When a neutral Sb vacancy in BaAu2SnSb (I-4m2) (25-atom cell) is calculated with DFT-r2SCAN, the mean outward displacement of first-shell atoms from the defect site is 0.114 Å and the maximum host-atom displacement Δr<sub>max</sub> is 0.189 Å. When a neutral silicon antisite on the germanium site in SnGe<sub>3</sub>Si<sub>2</sub>N<sub>8</sub> (R-3m, rhombohedral) (supercell of 56 atoms) is calculated with DFT-r2SCAN, the mean outward displacement of first-shell atoms from the defect site is -0.071 Å and the maximum host-atom displacement Δr<sub>max</sub> is 0.073 Å.